First-principles data

PBE0-D3(BJ)/SMD//B3LYP-D4 predicts that the H₂O + Si(GeH₃)₃(OSiH₃) reaction yielding Si(OH)(GeH₃)₂(OSiH₃) + GeH₄ in water (1 M in pure H2O, no dissociation, no explicit solvent waters) (remark: checked against only a few measurements) has a ΔG_rxn at 25 °C of -67.3 kJ mol⁻¹.

LC-ωPBE-D3(BJ)/SMD//B3LYP-D4 gives the aqueous reaction HF + Si(OH)2(NHSiH3)(OP(O)(OH)2) → SiH3(NH2) + SiF(OH)2(OP(O)(OH)2) (1 M in pure H2O, no dissociation, no explicit solvent waters) (remark: checked against only a few measurements; the continuum hydrates HF too weakly) a ΔG_rxn at 25 °C of -56.4 kJ mol⁻¹.

ωB97M-V/C-PCM//B3LYP-D4 predicts that the H₂O₂ + GeF(OH)₃ reaction yielding HF + Ge(OH)₃(OOH) in water (1 M in pure H2O, no dissociation, no explicit solvent waters) (remark: checked against only a few measurements) has a ΔG_rxn at 25 °C of 39.5 kJ mol⁻¹.

LC-ωPBE-D3(BJ)/SMD//B3LYP-D4 gives the Si(OH)₂(CH₃)(OSiH₃) + H₂O reaction yielding Si(OH)₃(CH₃) + SiH₃(OH) in water (1 M in pure H2O, no dissociation, no explicit solvent waters) (remark: checked against only a few measurements) a ΔG_rxn at 25 °C of 6.6 kJ mol⁻¹.

DLPNO-CCSD(T)/CBS//B3LYP-D4 plus ωB97M-V/SMD solvation predicts that the NH₃ + SiH(OSiH₃)₃ reaction yielding Si(NH₂)(OSiH₃)₃ + H₂ in water (1 M in pure H2O, no dissociation, no explicit solvent waters) (remark: checked against only a few measurements) has a ΔG_rxn at 25 °C of -38.8 kJ mol⁻¹.

r2SCAN-D4/SMD//B3LYP-D4 predicts that the aqueous reaction HF + H8N4Si2 (SMILES N[Si]1(N)N[SiH2]N1) → SiF(NH2)2(NHSiH2NH2) (1 M in pure H2O, no dissociation, no explicit solvent waters) (remark: checked against only a few measurements; the continuum hydrates HF too weakly) has a ΔG_rxn at 25 °C of -136.2 kJ mol⁻¹.

r2SCAN-D4/SMD//B3LYP-D4 predicts that the CH₃C(O)OOH + Si(OH)(AsH₂)(SiH₃)₂ reaction yielding CH₃COOH + Si(OH)(AsH₂)(SiH₃)(OSiH₃) in water (1 M in pure H2O, no dissociation, no explicit solvent waters) (remark: checked against only a few measurements) has a ΔG_rxn at 25 °C of -503.7 kJ mol⁻¹.

LC-ωPBE-D3(BJ)/SMD//B3LYP-D4 predicts that the aqueous reaction CH3C(O)OOH + SiH4 → CH3COOH + SiH3(OH) (undissociated molecules at 1 mol/L in pure water, no explicit solvent) (remark: checked against only a few measurements) has a ΔG_rxn at 25 °C of -417.4 kJ mol⁻¹.

PBE0-D3(BJ)/SMD//B3LYP-D4 gives the aqueous reaction HF + H4O7Si4 (SMILES O[Si]12O[SiH]3O[SiH](O[SiH](O3)O1)O2) → H5FO7Si4 (SMILES O[SiH]1O[SiH]2O[SiH](O1)O[Si](O)(F)O2) (undissociated molecules at 1 mol/L in pure water, no explicit solvent) (remark: checked against only a few measurements; the continuum hydrates HF too weakly) a ΔG_rxn at 25 °C of -79.7 kJ mol⁻¹.

ωB97M-V/SMD//B3LYP-D4 predicts that the aqueous reaction CH3COOH + In(OH)2(OIn(OH)2(H2O))(H2O) → In(OH)2(OC(O)(CH3))(H2O) + In(OH)3(H2O) (1 M in pure H2O, no dissociation, no explicit solvent waters) (remark: checked against only a few measurements) has a ΔG_rxn at 25 °C of 8.5 kJ mol⁻¹ and an electronic reaction energy ΔE of 27.7 kJ mol⁻¹.

ωB97M-V/SMD//B3LYP-D4 predicts that the aqueous reaction HF + SiHF3 → SiF4 + H2 (undissociated molecules at 1 mol/L in pure water, no explicit solvent) (remark: checked against only a few measurements; the continuum hydrates HF too weakly) has a ΔG_rxn at 25 °C of -96.7 kJ mol⁻¹ and an electronic reaction energy ΔE of -92.7 kJ mol⁻¹.

PBE0-D3(BJ)/SMD//B3LYP-D4 gives the aqueous reaction HF + H10OSi5 (SMILES O[SiH]1[SiH2][SiH2][SiH2][SiH2]1) → SiHF(OH)(SiH2SiH2SiH2SiH3) (undissociated molecules at 1 mol/L in pure water, no explicit solvent) (remark: checked against only a few measurements; the continuum hydrates HF too weakly) a ΔG_rxn at 25 °C of -101.9 kJ mol⁻¹.

r2SCAN-D4/SMD//B3LYP-D4 predicts that the aqueous reaction HCl + Si2H6 → SiH3Cl + SiH4 (undissociated molecules at 1 mol/L in pure water, no explicit solvent) (remark: checked against only a few measurements) has a ΔG_rxn at 25 °C of -81.3 kJ mol⁻¹.

ωB97M-V/SMD//B3LYP-D4 predicts that the CH₃C(O)OOH + GeH₂(OH)(GeH₃) reaction yielding CH₃COOH + GeH(OH)₂(GeH₃) in water (1 M in pure H2O, no dissociation, no explicit solvent waters) (remark: checked against only a few measurements) has a ΔG_rxn at 25 °C of -381.7 kJ mol⁻¹ and an electronic reaction energy ΔE of -390.1 kJ mol⁻¹.

DLPNO-CCSD(T)/CBS//B3LYP-D4 plus ωB97M-V/SMD solvation predicts that the H₂O + SiCl(OH)(OSiH₃)₂ reaction yielding HCl + Si(OH)₂(OSiH₃)₂ in water (1 M in pure H2O, no dissociation, no explicit solvent waters) (remark: checked against only a few measurements) has a ΔG_rxn at 25 °C of -12.9 kJ mol⁻¹.

LC-ωPBE-D3(BJ)/SMD//B3LYP-D4 predicts that the NH₂OH + Si₂H₆ reaction yielding SiH₃(ONH₂) + SiH₄ in water (1 M in pure H2O, no dissociation, no explicit solvent waters) (remark: checked against only a few measurements) has a ΔG_rxn at 25 °C of -59.0 kJ mol⁻¹.

LC-ωPBE-D3(BJ)/SMD//B3LYP-D4 gives the aqueous reaction H2O + Al(OH)2(NHAl(OH)2(H2O))(H2O) → Al(OH)2(NH2)(H2O) + Al(OH)3(H2O) (undissociated molecules at 1 mol/L in pure water, no explicit solvent) (remark: checked against only a few measurements) a ΔG_rxn at 25 °C of -30.0 kJ mol⁻¹.

LC-ωPBE-D3(BJ)/SMD//B3LYP-D4 gives HF + Si(OH)₃(OBF(OH)) → BF₂(OH) + Si(OH)₄ (in water) (1 M in pure H2O, no dissociation, no explicit solvent waters) (remark: ωB97M-V favors borates' fluorination far too much, to judge by measurements; the continuum hydrates HF too weakly) a ΔG_rxn at 25 °C of -16.6 kJ mol⁻¹.

PBE0-D3(BJ)/SMD//B3LYP-D4 predicts that the H₂O₂ + GeF₂(GeH₃)₂ reaction yielding H₂O + GeF₂(GeH₃)(OGeH₃) in water (1 M in pure H2O, no dissociation, no explicit solvent waters) (remark: checked against only a few measurements) has a ΔG_rxn at 25 °C of -359.0 kJ mol⁻¹.

DLPNO-CCSD(T)/CBS//B3LYP-D4 plus ωB97M-V/SMD solvation predicts that the reaction HF + [B(OH)₄]⁻ → H₂O + [BF(OH)₃]⁻ in aqueous solution (1 M in pure H2O, no dissociation, no explicit solvent waters) (remark: ωB97M-V favors borates' fluorination far too much, to judge by measurements; the continuum hydrates HF too weakly) has a ΔG_rxn at 25 °C of -54.9 kJ mol⁻¹.

LC-ωPBE-D3(BJ)/SMD//B3LYP-D4 gives the CH₃C(O)OOH + SiH(OH)(SiH₃)₂ reaction yielding CH₃COOH + SiH(OH)(SiH₃)(OSiH₃) in water (1 M in pure H2O, no dissociation, no explicit solvent waters) (remark: checked against only a few measurements) a ΔG_rxn at 25 °C of -520.6 kJ mol⁻¹.

PBE0-D3(BJ)/SMD//B3LYP-D4 predicts that the Si(OH)(CH₃)₂(OSiH₃) + H₂O reaction yielding Si(OH)₂(CH₃)₂ + SiH₃(OH) in water (1 M in pure H2O, no dissociation, no explicit solvent waters) (remark: checked against only a few measurements) has a ΔG_rxn at 25 °C of 7.6 kJ mol⁻¹.

r2SCAN-D4/SMD//B3LYP-D4 gives the H₂O₂ + GeH₂(OH)(SiH₃) reaction yielding H₂O + GeH₂(OH)(OSiH₃) in water (1 M in pure H2O, no dissociation, no explicit solvent waters) (remark: checked against only a few measurements) a ΔG_rxn at 25 °C of -442.4 kJ mol⁻¹.

PBE0-D3(BJ)/SMD//B3LYP-D4 gives the aqueous-phase reaction of In(OH)₂(OInF(OH)(H₂O))(H₂O) with HCl to give InFCl(OH)(H₂O) and In(OH)₃(H₂O) (1 M in pure H2O, no dissociation, no explicit solvent waters) (remark: checked against only a few measurements) a ΔG_rxn at 25 °C of -49.9 kJ mol⁻¹.

ωB97M-V/SMD//B3LYP-D4 gives the SiF(NH₂)₂(NHSiH₃) + H₂O reaction yielding SiH₃(NH₂) + SiF(OH)(NH₂)₂ in water (1 M in pure H2O, no dissociation, no explicit solvent waters) (remark: checked against only a few measurements) a ΔG_rxn at 25 °C of -39.7 kJ mol⁻¹ and an electronic reaction energy ΔE of -24.5 kJ mol⁻¹.

ωB97M-V/C-PCM//B3LYP-D4 gives the aqueous reaction C2H10O3Si3 (SMILES C[Si]1(C)O[SiH2]O[SiH2]O1) + HF → SiF(CH3)2(OSiH2OSiH2OH) (1 M in pure H2O, no dissociation, no explicit solvent waters) (remark: checked against only a few measurements) a ΔG_rxn at 25 °C of -19.7 kJ mol⁻¹.

r2SCAN-D4/SMD//B3LYP-D4 predicts that the HCl + Al(OH)₂(SbH₂)(H₂O) reaction yielding AlCl(OH)₂(H₂O) + SbH₃ in water (1 M in pure H2O, no dissociation, no explicit solvent waters) (remark: checked against only a few measurements) has a ΔG_rxn at 25 °C of -124.9 kJ mol⁻¹.

PBE0-D3(BJ)/SMD//B3LYP-D4 gives the HF + SiH₂(OH)(SiH₂PH₂) reaction yielding SiH₂F(OH) + SiH₃(PH₂) in water (1 M in pure H2O, no dissociation, no explicit solvent waters) (remark: checked against only a few measurements; the continuum hydrates HF too weakly) a ΔG_rxn at 25 °C of -125.4 kJ mol⁻¹.

LC-ωPBE-D3(BJ)/SMD//B3LYP-D4 predicts that HF + Ti(OH)₃(OSi(OH)₃) → Si(OH)₄ + TiF(OH)₃ (in water) (1 M in pure H2O, no dissociation, no explicit solvent waters) (remark: checked against only a few measurements; the continuum hydrates HF too weakly) has a ΔG_rxn at 25 °C of -46.6 kJ mol⁻¹.

ωB97M-V/C-PCM//B3LYP-D4 gives the H₂O₂ + SiH(OH)(SiH₃)(OSiH₃) reaction yielding H₂O + Si(OH)₂(SiH₃)(OSiH₃) in water (1 M in pure H2O, no dissociation, no explicit solvent waters) (remark: checked against only a few measurements) a ΔG_rxn at 25 °C of -447.9 kJ mol⁻¹.

ωB97M-V/SMD//B3LYP-D4 predicts that the H₂O + SiH₂(OH)(OSiH₃) reaction yielding SiH₂(OH)₂ + SiH₃(OH) in water (1 M in pure H2O, no dissociation, no explicit solvent waters) (remark: checked against only a few measurements) has a ΔG_rxn at 25 °C of 5.0 kJ mol⁻¹ and an electronic reaction energy ΔE of 17.2 kJ mol⁻¹.

PBE0-D3(BJ)/SMD//B3LYP-D4 gives SiF₃(OSiH₃) + H₃PO₄ → SiF₃(OP(O)(OH)₂) + SiH₃(OH) in water (1 M in pure H2O, no dissociation, no explicit solvent waters) (remark: checked against only a few measurements) a ΔG_rxn at 25 °C of 25.7 kJ mol⁻¹.